First-principles data

At the r²SCAN level, TiBe2CN (space group P-3m1, No. 164) shows a net spin moment of 0.00 μ_B/atom.
According to r²SCAN+D4, gold monobromide (space group Cmcm, No. 63) has a net spin moment of 0.00 μ_B/atom.
At the r²SCAN level, Ta4W2C3N3 (space group R-3m, No. 166) shows a net spin moment of 0.00 μ_B/atom.
At the r²SCAN level, dicalcium ruthenate (space group Pbca, No. 61) shows a net spin moment of 0.00 μ_B/atom.
According to HSE, LiCu2SbS4 (space group I-4, No. 82) has a net spin moment of 0.00 μ_B/atom.
According to r²SCAN, Tl2SrO2 (space group P-3m1) has a net spin moment of 0.00 μ_B/atom.
At the r²SCAN level, La3SnSe3 (space group C2, No. 5) shows a net spin moment of 0.00 μ_B/atom.
At the r²SCAN level, CaNb2O4 (space group Pnnm, No. 58) shows a net spin moment of 0.00 μ_B/atom.
At the r²SCAN level, CsAgCl2 (space group Pmmm, No. 47) shows a net spin moment of 0.00 μ_B/atom.
At the r²SCAN level, barium manganese carbonate (space group R-3, No. 148) shows a net spin moment of 0.00 μ_B/atom.
At the r²SCAN level, LuCdAl (space group P-3m1, No. 164) shows a net spin moment of 0.00 μ_B/atom.
According to r²SCAN, Li2SrRu2O7 (space group I4/mmm) has a net spin moment of 0.00 μ_B/atom.
At the r²SCAN+U level, Li2Cr3RuO8 (space group P4332, No. 212) (remark: the magnetic order is undecided) shows a net spin moment of 0.43 μ_B/atom.
At the r²SCAN+rVV10 level, Fe3WN4 (space group Pmn21, No. 31) shows a net spin moment of 0.00 μ_B/atom.
At the GGA-PBE level, defect chalcopyrite CdGa2Se4 (space group I-4) shows a net spin moment of 0.00 μ_B/atom.
According to r²SCAN+rVV10, Ta2NS2 (space group R-3m) (remark: the magnetic order is undecided) has a net spin moment of 0.19 μ_B/atom.
According to r²SCAN, Li3Cr3Te4I4 (space group R3m, No. 160) (remark: the magnetic order is undecided) has a net spin moment of 0.64 μ_B/atom.
At the r²SCAN level, BaFeAs2 (space group P21/m, No. 11) shows a net spin moment of 0.00 μ_B/atom.
According to GGA-PBEsol, BiPt3Se5 (space group P31c, No. 159) has a net spin moment of 0.00 μ_B/atom.
At the r²SCAN+rVV10 level, Tl4AuBr3 (space group I-43m, No. 217) shows a net spin moment of 0.00 μ_B/atom.
According to r²SCAN+rVV10, PbCu(OH)4 (space group Pc, No. 7) (remark: the magnetic order is undecided) has a net spin moment of 0.10 μ_B/atom.
At the r²SCAN level, Ti2InN MAX phase shows a net spin moment of 0.00 μ_B/atom.
According to r²SCAN, Zr2SnN4 (space group Fd-3m, No. 227) has a net spin moment of 0.00 μ_B/atom.
According to HSE, NaCd3SeI5 (space group Cm) has a net spin moment of 0.00 μ_B/atom.